Calculations on a-(HfO2)0.49(SiO2)0.39(ZrO2)0.12 with r2SCAN meta-GGA (remark: a learned potential made the glass) yield a static dielectric constant of 11.085.
Calculations on a-Ge24Te6Se63S7 with r2SCAN meta-GGA (remark: a learned potential made the glass) yield a static dielectric constant of 8.925.
With r2SCAN meta-GGA, we obtain for amorphous 49.7TiO2·37.3SiO2·13Ta2O5 (remark: a learned potential made the glass) a static dielectric constant of 11.987.
Calculations on amorphous In38Ga32Zn30 oxide with r2SCAN meta-GGA (remark: a learned potential made the glass) yield a static dielectric constant of 14.007.
With r2SCAN meta-GGA, we obtain for a-Ge49As11Te9Se31 (remark: a learned potential made the glass) a static dielectric constant of 24.145.
Calculations on a-Si0.54Al0.46O1.159N0.407 with r2SCAN meta-GGA (remark: a learned potential made the glass) yield a static dielectric constant of 6.677.
Calculations on amorphous 75HfO2·14.4Sc2O3·10.6La2O3 with r2SCAN meta-GGA (remark: a learned potential made the glass) yield a static dielectric constant of 20.495.
With r2SCAN meta-GGA, we obtain for a-(In2O3)0.333(ZnO)0.667 (remark: a learned potential made the glass) a static dielectric constant of 15.080.
Calculations on amorphous 72SiO2·28ZnO with r2SCAN meta-GGA (remark: a learned potential made the glass) yield a static dielectric constant of 5.340.
With r2SCAN meta-GGA, we obtain for a-Si74C20N6 (at.%, density 2.515 g/cm³) (remark: a learned potential made the glass) a static dielectric constant of 18.074.
Calculations on amorphous 88.3SiO2·8.9Al2O3·2.8B2O3 with r2SCAN meta-GGA (remark: a learned potential made the glass) yield a static dielectric constant of 4.267.
With r2SCAN meta-GGA, we obtain for a-(Ga2O3)0.91(In2O3)0.09 (remark: a learned potential made the glass) a static dielectric constant of 11.224.
With r2SCAN meta-GGA, we obtain for amorphous 39.9In2O3·36.4GeO2·16.8ZnO·7HfO2 (remark: a learned potential made the glass) a static dielectric constant of 14.632.
Calculations on amorphous Sb59Se41 with r2SCAN meta-GGA (remark: a learned potential made the glass) yield a static dielectric constant of 34.514.
With r2SCAN meta-GGA, we obtain for amorphous 57.8HfO2·35.3SiO2·7Al2O3 (remark: a learned potential made the glass) a static dielectric constant of 10.355.
With r2SCAN meta-GGA, we obtain for a-Ge22As42Se36 (remark: a learned potential made the glass) a static dielectric constant of 13.466.
Calculations on amorphous 91.3SiO2·8.7B2O3 with r2SCAN meta-GGA (remark: a learned potential made the glass) yield a static dielectric constant of 3.636.
Calculations on amorphous Al75Si18Y7 oxide with r2SCAN meta-GGA (remark: a learned potential made the glass) yield a static dielectric constant of 8.388.
Calculations on amorphous As39Ge30Se31 with r2SCAN meta-GGA (remark: a learned potential made the glass) yield a static dielectric constant of 15.466.
Calculations on a-Hf0.86Zr0.14O1.455N0.364 with r2SCAN meta-GGA (remark: a learned potential made the glass) yield a static dielectric constant of 22.835.
With r2SCAN meta-GGA, we obtain for amorphous Al54Hf25Si21 oxide (remark: a learned potential made the glass) a static dielectric constant of 9.262.
With r2SCAN meta-GGA, we obtain for a-Ge23Te38Se39 (remark: a learned potential made the glass) a static dielectric constant of 13.681.
Calculations on a-Ge37Te14Se49 with r2SCAN meta-GGA (remark: a learned potential made the glass) yield a static dielectric constant of 12.128.
Calculations on amorphous 93ZrO2·7Y2O3 with r2SCAN meta-GGA (remark: a learned potential made the glass) yield a static dielectric constant of 23.958.